Computed values

Crystal; Symmetry; Case; Method; DFT-MD volume of the crystalline solid at 800 K [A^3/atom]
Ba3Bi2O8; R-3m; temperature: 800, phases: crystal; r2SCAN; 19.08